Calculated properties

With HISS, we obtain for an O vacancy whose neighbors include 2 N in place of 2 O, near the interface of a-Al2O3 on a-SiO2 (0.6 Å into the amorphous Al2O3 from interface 1) (remark: one site in one model; includes a wider rearrangement of the stack; the same calculation in HSE06 missed its lab check) a (0/-1) charge transition level above the a-Al2O3 VBM of 5.07 eV.